* Si: silicon with 5 H added, structure ec16a3: PBEsol energy difference ΔE with respect to the starting configuration -1.01 eV